According to DFT (r2SCAN), AlB3N4 (P-43m) has a highest Γ-point phonon frequency of the simulation cell of 1042 cm-1 and a mixing energy relative to BN and AlN in the F4̄3m structure of 306.9 meV per atom. At the SevenNet-0 (machine-learned potential) level, Fe_Pd (site 1 of 2) in Pd₃Li₃Al₂ (Pmm2) (1 of 12 replaced) shows an energy of substitution of 1.54 eV. According to hybrid DFT (HSE06), GeSc₂SeTe₃ (Imm2) has a calculated minimum vertical band gap of 1.050 eV. According to RPBE, a 2D sheet of GeBi₂Te₄ (biaxial strain ε_∥ = +1%) has an E_vac − E_VBM of 5.09 eV. According to PBE+D3(BJ), a 2D sheet of Ni₂PClBr₂ (Pmm2) (1-layer slab) (remark: doubtful) has a vacuum work function of 5.58 eV. At the DFT (LDA) level, the rock-salt PbTe(001) surface (9.7 Å slab) shows an EA of 4.04 eV. Experimentally, PbTe (Fm-3m) has an electron affinity of 4.6 eV. At the vdW-DF-cx level, the (110) surface of L10 IrV (P4/mmm) (11.5 Å film) (remark: doubtful: it includes the strain energy of another functional's geometry) shows an E_surf of 3.67 J/m². According to DFT-PBE, V_Hg× in HgZnS₂ (P3m1) (36-atom supercell, referenced to the pure elements) has an E_form of 2.22 eV. At the DFT-PBE level, N_Ge in Si₄Ge₃C (P4̄3m) (1 of 12 replaced) (remark: doubtful: it includes the strain energy of another functional's geometry) shows an energy of substitution of 0.38 eV. According to DFT-PBEsol, the (11-20) surface of TlInS2-II (R-3m) (3.8 Å film) has a mean nearest-neighbor separation of 2.619 angstrom, a separation of the film's two opposite outermost atomic planes of 2.133 angstrom and a minimum distance between any two atoms of 2.485 angstrom. At the DFT-PBE level, a neutral H interstitial in Si (I41/amd) (under +1% of biaxial strain in the (001) plane, 32-atom cell) shows a maximum atomic displacement in the host lattice of 0.435 angstrom. According to r2SCAN+D3(BJ)-ATM, a sheet of 3R-MoS2 (R3m) (4 layers) has an electron effective mass of 0.43 m₀. According to DFT (r2SCAN), the Ti₃Cu₂Al(010) surface (Pmmn) (12.5 Å slab) has a density of electronic states g(E) within roughly 0.2 eV on either side of the Fermi level of 0.716 states/eV per atom. At the DFT-PBEsol level, a neutral O vacancy (4-fold site) in LaTaO4 (C2/c) (24-atom cell, from the pure elements) shows an E_form of 6.01 eV. At the DFT-PBEsol level, Nb₂C (P3̄m1) shows a V/N of 13.8 A^3/atom. At the DFT-PBEsol level, the GaInO₃(0001) surface (R3̄) (4.7 Å slab) shows a mean nearest-neighbor separation of 1.992 angstrom, a separation of the film's two opposite outermost atomic planes of 3.038 angstrom and a minimum distance between any two atoms of 1.990 angstrom. According to DFT (r2SCAN), the NbVO₅(010) surface (Cm) (3.7 Å slab) has an EA of 4.52 eV. According to DFT-PBE, the (111) surface of PdPt3 (Pm-3m) (4.6 Å film) has a density of electronic states g(E) within roughly 0.2 eV on either side of the Fermi level of 2.186 states/eV per atom. At the revPBE level, a (100)-oriented surface of matlockite (PbFCl) (P4/nmm) (8.1 Å slab) (remark: doubtful: it includes the strain energy of another functional's geometry) shows an E_surf of 0.07 J/m². According to MACE-MPA-0 (machine-learned potential), InAlO₃ (Cc) has a V/N of 15.5 A^3/atom. According to DFT-PBE, Ru substituting for Ta (site 4 of 4) in Ta5NbN6 (Cm) (1 in 10) has a density of electronic states g(E) within roughly 0.4 eV on either side of the Fermi level of 0.230 states/eV per atom. According to DFT-PBEsol, Al_Ga× (site 5 of 5) in Ga₅Al₃N₈ (P3m1) (48-atom supercell, referenced to the pure elements) (remark: doubtful: it includes the strain energy of another functional's geometry) has an E_form of -1.96 eV. At the DFT-PBEsol level, Hᵢ× in Cs₅RbCl₆ (P3̄m1) (36 atoms per supercell) shows a calculated largest energy gap near the Fermi level of 2.440 eV and a calculated HOMO-LUMO gap of 2.440 eV. At the r2SCAN+D3(BJ) level, Cl_S (next to 3 Mo) in TiMoS₄ (P6̄m2) (1 of 16 replaced) shows a density of electronic states g(E) within roughly 0.4 eV on either side of the Fermi level of 0.232 states/eV per atom.